DFT results

With DFT-LDA, we obtain for rutile TiO2 with 2 Nd_Ti and 1 V_O per 16-f.u. cell (most stable of the configurations considered, sp. gr. P1, a ≤ b (ideal rutile axes), single domain at 0 K, cell fixed at its stress-free shape and volume) (remark: the same calculation in r2SCAN+rVV10 missed its lab check; the rutile cell is partly reconstructed; the rutile cell can't hold a distortion that may lower it; the cell is polar, so this may be a frozen ferroelectric's response; undoped rutile TiO2 comes out much too soft) a permittivity between fields of ±1 MV/cm (along c) of 122, a polarization induced by 1 MV/cm (along c, in the stiffer sense) of 8.81 μC/cm², an energy density stored at 1 MV/cm (along c, in the stiffer sense) of 4.13 J/cm³, a polarization induced by 1 MV/cm (along c, in the softer sense) of 12.54 μC/cm² and an energy density stored at 1 MV/cm (along c, in the softer sense) of 6.34 J/cm³.